Calculated properties

Within MACE-MPA-0 (machine-learned potential), HfVC in P3m1 is found to have an energy of formation of -0.48 eV/atom. Within PBEsol, zirconium diselenide (ZrSe2) in P42/nmc is found to have an energy of formation of -1.10 eV/atom. Within MACE-MPA-0+D3(BJ) (machine-learned potential), magnesium metagermanate (MgGeO3) in P4mm is found to have an energy of formation of -2.09 eV/atom. Experimentally, MgGeO3 (phase not stated) has a formation enthalpy of -1208.3 kJ/mol (298 K). Within PBE, Ta2O5 in C2/m (started as C2/m) (remark: doubtful: it includes the strain energy of another functional's geometry) is found to have an energy of formation of -2.85 eV/atom. Experimentally, Ta2O5 (β) has a formation enthalpy of -489 kcal/mol, or -3.029 eV/atom (powder, 298.15 K, combustion bomb calorimetry). RuVSi in F-43m was studied in PBEsol, where its energy of formation equals -0.24 eV/atom. Sn2Cu2AuPd in Cmmm was studied in PET-OMAD-S (machine-learned potential), where its energy of formation equals -0.20 eV/atom. Ag2Zr in I4/mmm was studied in SCAN (remark: doubtful: it includes the strain energy of another functional's geometry), where its energy of formation equals -0.10 eV/atom. Ga4PAs2Sb in P1 (P1 order with 60% unlike pairs) was studied in PBE+D3 (remark: doubtful: it includes the strain energy of another functional's geometry), where its energy of formation equals -0.29 eV/atom. ordered In0.5Al0.5P in P-4m2 was studied in PBEsol, where its energy of formation equals -0.37 eV/atom. Al2GaInSe6 in R3 was studied in PBE (remark: doubtful: it includes the strain energy of another functional's geometry), where its energy of formation equals -0.58 eV/atom. TiPI in P3m1 was studied in PBE+D3(BJ), where its energy of formation equals -0.72 eV/atom. Within PBE, rock-salt germanium monosulfide is found to have an energy of formation of -0.20 eV/atom. When GeS (orthorhombic, Pnma) is measured, the formation enthalpy is -69 kJ/mol, or -0.358 eV/atom. Within rSCAN, ZnCuS2 in Pmc21 (remark: doubtful: it includes the strain energy of another functional's geometry) is found to have an energy of formation of -0.56 eV/atom. Zr2SrBaO6 in Fm-3m was studied in PBEsol, where its energy of formation equals -3.39 eV/atom. Ni2Pd2SiGe3 in Pm was studied in PBEsol, where its energy of formation equals -0.47 eV/atom. AuPd3Ag3Sb in Pmmm was studied in PET-OMAD-S (machine-learned potential), where its energy of formation equals -0.19 eV/atom. Within PBE+U, NiCu2K3F9 in P4/mmm is found to have an energy of formation of -2.47 eV/atom. Within LDA, NiCoRu2Si8 in P2/m (remark: doubtful: it includes the strain energy of another functional's geometry) is found to have an energy of formation of -0.43 eV/atom. Within rSCAN, Pb2Ca in P63/mmc is found to have an energy of formation of -0.37 eV/atom. Within r2SCAN, Sr2Ti2As2OF2 in I4/mmm is found to have an energy of formation of -2.65 eV/atom. Within PBE+D3(BJ), TaHfVTe6 in P3m1 is found to have an energy of formation of -0.46 eV/atom. Al2GaP2As in Cm was studied in PBEsol, where its energy of formation equals -0.47 eV/atom. Within PBEsol, BaCaZr2O6 in Fm-3m is found to have an energy of formation of -3.28 eV/atom. Within PET-MAD-S 1.6 (machine-learned potential), HgCd2Be2Se5 in P3m1 is found to have an energy of formation of -0.61 eV/atom. HfZrN2 in C2/m (C2/m order with 50% unlike pairs) was studied in WC (remark: doubtful: it includes the strain energy of another functional's geometry), where its energy of formation equals -1.93 eV/atom. NiCoRuGe6 in P3m1 was studied in PBEsol, where its energy of formation equals -0.17 eV/atom. Within SevenNet-l3i5+D3(BJ) (machine-learned potential), ordered Si0.5Ge0.5O2 in P1 (P1 order with 62% unlike pairs) is found to have an energy of formation of -2.21 eV/atom. marcasite-type RuP2 in Pnnm was studied in PBE, where its energy of formation equals -0.63 eV/atom. Within PBE, Fe2Dy3Si7 in Cmmm is found to have an energy of formation of -0.62 eV/atom. Within rev-vdW-DF2, GaBAsSb in R3m is found to have an energy of formation of 0.21 eV/atom. Within PET-OMat-S (machine-learned potential), Ni3Co4Mn in P-4m2 is found to have an energy of formation of -0.02 eV/atom. NiPdGe2 in Pmn21 was studied in PBE, where its energy of formation equals -0.29 eV/atom.